First-principles data

cubic ScAl₃(100) on cubic MgSe₂(100)
functional: r²SCAN+rVV10 with HSE06 band edges
remark: this method failed a lab check: a barrier's change between two metals on one substrate
barrier height Φ_Bn: 2.01 eV
barrier height Φ_Bp: 0.658 eV

hexagonal MoP(101̄0) on tetragonal ZnSb₂O₆(100)
functional: r²SCAN+rVV10 with HSE06 band edges
remark: this method failed a lab check: a barrier's change between two metals on one substrate
barrier height Φ_Bn: -0.286 eV
barrier height Φ_Bp: 3.10 eV

BeTe(001) with a Ta overlayer
functional: r²SCAN with HSE06 band edges
remark: this method failed a lab check: a barrier's change between two contacts on one III–V crystal; this method failed a lab check: a barrier's change between two nitrides or other such compounds on Si or Ge
barrier height Φ_Bn: 2.22 eV
barrier height Φ_Bp: 0.185 eV

tetragonal Ta₅Ge₃(211) on rhombohedral Th₃N₄(0001)
functional: r²SCAN+rVV10 with HSE06 band edges
remark: this method failed a lab check: a barrier's change between two metals on one substrate
barrier height Φ_Bn: 0.789 eV
barrier height Φ_Bp: 1.45 eV

tetragonal NbPd₃(001) on tetragonal NbBO₄(110)
functional: r²SCAN+rVV10 with HSE06 band edges
remark: this method failed a lab check: a barrier's change between two metals on one substrate
barrier height Φ_Bn: 0.603 eV
barrier height Φ_Bp: 3.70 eV

hexagonal Zr₃Al₃C₅(0001) on cubic ScF₃(100)
functional: r²SCAN+rVV10 with HSE06 band edges
remark: this method failed a lab check: a barrier's change between two metals on one substrate
barrier height Φ_Bn: 1.75 eV
barrier height Φ_Bp: 7.04 eV

P-6m2 WN(0001) on I4/mmm Sr4P2O(001)
functional: r²SCAN+rVV10 with HSE06 band edges
remark: this method failed a lab check: a barrier's change between two metals on one substrate
barrier height Φ_Bn: 0.266 eV
barrier height Φ_Bp: 1.64 eV

TiSi₂(010) (Fddd) on hexagonal SrCuAs(0001)
functional: r²SCAN+rVV10 with HSE06 band edges
remark: this method failed a lab check: a barrier's change between two metals on one substrate
barrier height Φ_Bn: 0.802 eV
barrier height Φ_Bp: -0.277 eV

cubic Pt(110) on monoclinic BiO₂(100)
functional: r²SCAN+rVV10 with HSE06 band edges
remark: this method failed a lab check: a barrier's change between two metals on one substrate
barrier height Φ_Bn: 0.921 eV
barrier height Φ_Bp: 1.39 eV

NiTe₂/WSe₂ monolayer
functional: r²SCAN+rVV10 with HSE06 band edges
remark: this method failed a lab check: a barrier's change between two contacts, against spectra
barrier height Φ_Bn: 1.06 eV
barrier height Φ_Bp: 0.685 eV

cubic TiN(100) on rhombohedral CaPdF₆(011̄2)
functional: r²SCAN+rVV10 with HSE06 band edges
remark: this method failed a lab check: a barrier's change between two metals on one substrate
barrier height Φ_Bn: 0.660 eV
barrier height Φ_Bp: 3.77 eV

Ir(111)/TiS₃ monolayer
functional: r²SCAN+rVV10 with HSE06 band edges
remark: the sheet didn't stay whole; this method failed a lab check: a barrier's change between two contacts, against spectra
barrier height Φ_Bn: 0.168 eV
barrier height Φ_Bp: 0.947 eV